DFT results

We ran MEAM (force field) on MnFe2Ni [R-3m] and found that its lowest optical phonon at the zone centre (negative if imaginary) is 78.95 cm⁻¹. We ran DFT (r2SCAN) on Rh3Ti(0001) [P6_3/mmc] (film 10.8 angstroms in thickness) and found that its surface energy is 2.26 J/m2. When Sn2In2Mg5(001) [C2/m] (film 12.4 angstroms in thickness) is calculated with DFT-PBEsol, the density of states within about 0.2 eV of the Fermi level is 0.406 states/eV per atom. When HgZnMg2Te4 [Pm] is calculated with DFT (r2SCAN), the bulk modulus is 41 GPa. We ran MACE-MPA-0+D3(BJ) (machine-learned potential) on Sn2Li4S5O [Cm] and found that its transverse speed of sound in a polycrystal is 2.295 km/s and its elastic Debye temperature is 284.1 K. We ran DFT (r2SCAN) on AlNi2Nb(110) [P4/mmm] (film 13.7 angstroms in thickness) and found that its work function is 4.43 eV. When the (110) surface of Ga2GeTe [I-42d] (4.2 Å film) is calculated with WC (remark: doubtful: it includes the strain energy of another functional's geometry), the surface energy is 0.50 J/m2. We ran rev-vdW-DF2 on In2Al2Ga4TeSe3S4 [Cm] and found that its volume is 25.3 Å³/atom. We ran TM on Al6Rh3Co2Ru [Pmm2] (remark: doubtful: it includes the strain energy of another functional's geometry) and found that its energy of formation is -0.86 eV/atom. We ran hybrid DFT (HSE06) on a neutral Pd-site vacancy (site 3 of 4) in Au2Pd9Pt [P4/mmm] (24-atom supercell, elemental reference states) (remark: doubtful: it includes the strain energy of another functional's geometry) and found that its defect formation energy is 1.11 eV. We ran rev-vdW-DF2 on PbO2(010) [Pnnm] (film 12.5 angstroms in thickness) (remark: doubtful: it includes the strain energy of another functional's geometry) and found that its surface energy is 0.99 J/m2. When Ta6V2HfC6 [Immm] is calculated with PET-OMat-S (machine-learned potential), the transverse speed of sound in a polycrystal is 2.972 km/s and the elastic Debye temperature is 423.1 K. When a (11-20) thin film of Zn2MgP2 (ca. 8 Å thick, in the ordered crystal's own setting, outermost Zn sites occupied by Cd) is calculated with hybrid DFT (HSE06), the computed smallest direct gap is 1.013 eV. When a neutral Ag-site vacancy (site 2 of 5) in Ag10LaSr [Pmmm] (24-atom supercell, elemental reference states) is calculated with hybrid DFT (HSE06) (remark: doubtful: it includes the strain energy of another functional's geometry), the defect formation energy is 0.72 eV. When SnC [R-3m] is calculated with DFT (r2SCAN), the lattice constant a is 3.556 Å and the lattice constant c is 18.28 Å. We ran rVV10 on a sheet of HoSI [Pmmn] (1 layer) and found that its largest spin moment on one atom is 3.761 μB.